First-principles data

According to r2SCAN, PtCrGeO<sub>6</sub> (#102) has an electron occupation of the 4p subshell per germanium atom of 0.9, an occupied Ge 4p band center relative to the valence band maximum of -6.17 eV, an electron occupation of the 2p subshell per oxygen atom of 4.9 and an occupied O 2p band center relative to the valence band maximum of -4.28 eV.
According to r2SCAN, Tm<sub>2</sub>Ni<sub>2</sub>Al intermetallic (#71) has an electron occupation of the 5d subshell per thulium atom of 2.2, an occupied Tm 5d band center relative to the Fermi level of -2.37 eV, an electron occupation of the 3d subshell per nickel atom of 8.9, an occupied Ni 3d band center relative to the Fermi level of -2.10 eV, an electron occupation of the 3p subshell per aluminum atom of 2.5 and an occupied Al 3p band center relative to the Fermi level of -2.68 eV.
According to r2SCAN, LiSnRuO4 (Imma) has an electron occupation of the 5s subshell per tin atom of 0.7, an occupied Sn 5s band center relative to the Fermi level of -7.72 eV, an electron occupation of the 5p subshell per tin atom of 0.9, an occupied Sn 5p band center relative to the Fermi level of -6.06 eV, an electron occupation of the 4d subshell per ruthenium atom of 6.3 and an occupied Ru 4d band center relative to the Fermi level of -2.52 eV.
According to r2SCAN, Y<sub>2</sub>ZnGa<sub>3</sub> intermetallic (#156) has an electron occupation of the 4d subshell per yttrium atom of 2.2, an occupied Y 4d band center relative to the Fermi level of -2.26 eV, an electron occupation of the 3d subshell per zinc atom of 9.9, an occupied Zn 3d band center relative to the Fermi level of -7.59 eV, an electron occupation of the 4s subshell per gallium atom of 1.1 and an occupied Ga 4s band center relative to the Fermi level of -7.06 eV.
According to r2SCAN+rVV10, IrTe<sub>2</sub>Br (#160) has an electron occupation of the 5d subshell per iridium atom of 8.0, an occupied Ir 5d band center relative to the valence band maximum of -2.98 eV, an electron occupation of the 5s subshell per tellurium atom of 1.8, an occupied Te 5s band center relative to the valence band maximum of -11.74 eV, an electron occupation of the 5p subshell per tellurium atom of 3.9 and an occupied Te 5p band center relative to the valence band maximum of -3.74 eV.
According to r2SCAN, Sc2Rh4Pd2B (I4/mmm) has an electron occupation of the 3d subshell per scandium atom of 1.7, an occupied Sc 3d band center relative to the Fermi level of -2.32 eV, an electron occupation of the 4d subshell per rhodium atom of 8.3, an occupied Rh 4d band center relative to the Fermi level of -2.40 eV, an electron occupation of the 4d subshell per palladium atom of 9.2 and an occupied Pd 4d band center relative to the Fermi level of -3.46 eV.
According to r2SCAN, La<sub>8</sub>Sn<sub>5</sub>Bi intermetallic (#82) has an electron occupation of the 5d subshell per lanthanum atom of 2.0, an occupied La 5d band center relative to the Fermi level of -1.90 eV, an electron occupation of the 4f subshell per lanthanum atom of 0.1, an occupied La 4f band center relative to the Fermi level of -1.33 eV, an electron occupation of the 5s subshell per tin atom of 1.4 and an occupied Sn 5s band center relative to the Fermi level of -6.99 eV.
According to r2SCAN, Zr<sub>3</sub>NbFe<sub>4</sub> intermetallic (#123) has an electron occupation of the 4d subshell per zirconium atom of 3.2, an occupied Zr 4d band center relative to the Fermi level of -2.21 eV, an electron occupation of the 4d subshell per niobium atom of 4.3, an occupied Nb 4d band center relative to the Fermi level of -2.54 eV, an electron occupation of the 3d subshell per iron atom of 6.9 and an occupied Fe 3d band center relative to the Fermi level of -1.78 eV.
At the r2SCAN level, MnFe<sub>3</sub>Ga<sub>2</sub> intermetallic (#15) shows an electron occupation of the 3d subshell per manganese atom of 5.8, an occupied Mn 3d band center relative to the Fermi level of -2.02 eV, an electron occupation of the 3d subshell per iron atom of 6.8, an occupied Fe 3d band center relative to the Fermi level of -2.17 eV, an electron occupation of the 4s subshell per gallium atom of 1.2 and an occupied Ga 4s band center relative to the Fermi level of -7.45 eV.
At the r2SCAN level, ScNiRuAl intermetallic (#216) shows an electron occupation of the 3d subshell per scandium atom of 1.9, an occupied Sc 3d band center relative to the Fermi level of -2.62 eV, an electron occupation of the 3d subshell per nickel atom of 8.8, an occupied Ni 3d band center relative to the Fermi level of -2.33 eV, an electron occupation of the 4d subshell per ruthenium atom of 7.6 and an occupied Ru 4d band center relative to the Fermi level of -2.32 eV.
At the r2SCAN level, Y<sub>3</sub>NiGa<sub>2</sub> intermetallic (#62) shows an electron occupation of the 4d subshell per yttrium atom of 2.0, an occupied Y 4d band center relative to the Fermi level of -1.72 eV, an electron occupation of the 3d subshell per nickel atom of 8.8, an occupied Ni 3d band center relative to the Fermi level of -1.95 eV, an electron occupation of the 4s subshell per gallium atom of 1.2 and an occupied Ga 4s band center relative to the Fermi level of -6.31 eV.
According to r2SCAN, Y<sub>6</sub>GeSi<sub>2</sub>Se<sub>3</sub> (#12) has an electron occupation of the 4d subshell per yttrium atom of 2.0, an occupied Y 4d band center relative to the Fermi level of -2.54 eV, an electron occupation of the 4s subshell per germanium atom of 1.4, an occupied Ge 4s band center relative to the Fermi level of -7.84 eV, an electron occupation of the 4p subshell per germanium atom of 3.3 and an occupied Ge 4p band center relative to the Fermi level of -1.34 eV.